Calculated properties

When an O atom (bonded to 4 In; 3.71 Å from the defect) at interstitial H (charge +1; as a hydroxyl; nearest metals In at 2.6 Å, In at 2.8 Å, In at 2.8 Å, In at 3.0 Å and Ga at 3.1 Å) in amorphous indium gallium zinc oxide with an atomic ratio of In:Ga:Zn = 2:1:1 is calculated with r²SCAN (remark: such values missed their lab check; a learned potential made the glass), the quadrupole coupling C_Q of ¹⁷O is 3.42 MHz and the field-gradient asymmetry η is 0.44.
When a Zn atom (neighbours O at 2.00, 2.02, 2.03 and 2.44 Å; H at 1.59 Å; nearest metal Zn at 2.85 Å; 1.59 Å from the defect) at interstitial H (charge -1; as H on metal; nearest metals Zn at 1.6 Å, In at 2.1 Å, Zn at 2.8 Å, In at 3.0 Å and Ga at 3.3 Å) in amorphous InGaZnO4 (a-InGaZnO4) is calculated with LAK on r2SCAN geometries (remark: such values missed their lab check; a learned potential made the glass; usually not the lowest form at this charge), the quadrupole coupling C_Q of ⁶⁷Zn is -22.5 MHz and the field-gradient asymmetry η is 0.52.
When C_{i}–C_{i} in 4H-silicon carbide (4H polytype, charge +1, spin 1/2, about Cs symmetry, nucleus: Si with 4 C at 1.86 to 1.89 Å, 2.8 Å from the atom with the most spin) is calculated with r2SCAN on HSE06 geometries (remark: the isotropic part lacks core polarization), the isotropic ²⁹Si hyperfine coupling a is -36.9 MHz and the axial ²⁹Si hyperfine coupling b (A∥ = a + 2b) is -4.36 MHz.
We ran r²SCAN on an In atom (bonded to 6 O; 3.12 Å from the defect) at interstitial H (charge -1; as a hydroxyl; nearest metals Zn at 2.4 Å, Zn at 2.4 Å, In at 2.6 Å, In at 2.7 Å and In at 2.9 Å) in amorphous In-Ga-Zn oxide (In:Ga:Zn = 3:1:2) (remark: not checked against measurements; a learned potential made the glass; the structure isn't a minimum in HSE06; it may ionize in a larger cell; metals trap two of the electrons, and in HSE06 such forms are almost never as stable as charge +1; includes a lasting rearrangement of the glass; without the cell's charged background, about 0.2 eV higher per unit of positive charge; with the core hole its sign may differ) and found that its initial-state In 1s binding-energy shift (relative to its element's mean in the defect-free film) is -0.10 eV and its initial-state In 1s binding-energy shift (relative to the same atom without the defect) is -0.32 eV.
When the reaction N-H* + Ru(EtCp)(dmpd) → N-Ru(EtCp)* + Hdmpd (Ru(EtCp)(dmpd) = (2,4-dimethylpentadienyl)(ethylcyclopentadienyl)ruthenium) on AlN(0001), with NH2 on three in four of the top Al atoms and NH3 on the rest (1.00 nm² cell, gas at 10 Pa) is calculated with transition-state theory on HSE06-D3(BJ)//r2SCAN+rVV10 (remark: r2SCAN+rVV10 missed its lab check on sticking probabilities; a higher saddle may lie on the way; crowded by its periodic images; the polar slab has an unscreened field), the log10 of the net rate per site in s⁻¹, ignoring competing reactions (150 °C) is -27.6, the log10 of the net rate per site in s⁻¹, ignoring competing reactions (250 °C) is -22.5, the log10 of the net rate per site in s⁻¹, ignoring competing reactions (350 °C) is -19.1 and the log10 of the net rate per site in s⁻¹, ignoring competing reactions (450 °C) is -16.6.
When one boron atom incorporated on the ruthenium sublattice of RuAl at 4.2 Å below the Al/Ru-terminated (110) face (B does not stay on-site when relaxed) is calculated with RPBE on rescaled rev-vdW-DF2 geometries (remark: the same calculation in rev-vdW-DF2 missed its lab check on pure metals), the substitution energy (B taken from gaseous BH3 minus 3/2 H2, Ru returned to solid Ru) is 1.34 eV.
When AlHF2 adsorbed on Mo(110) is calculated with rev-vdW-DF2 (remark: a bond is so stretched that an adsorbate may be little more than its pieces), the shortest bond from adsorbate Al to surface Mo is 2.67 Å, the shortest bond from adsorbate F to surface Mo is 2.26 Å, the shortest bond from adsorbate H to surface Mo is 1.86 Å and the longest Al-F bond length within the adsorbate is 1.76 Å.
We ran PBEsol on r2SCAN+rVV10 geometries on a free-standing (001) slab of polar orthorhombic (Pca21) HfO2 with 6 cation layers (polar c axis, 1×2 cell, 2 OH⁻ on the P+ face and 2 H⁺ on the P− face, 1 Mg_Hf + 1 V_O per 52 Å² cell, Mg in the outermost cation layer of the P+ face) (remark: not checked against measurements) and found that its solution energy (taking up rock-salt MgO and giving off monoclinic HfO2) is 0.298 eV per Mg.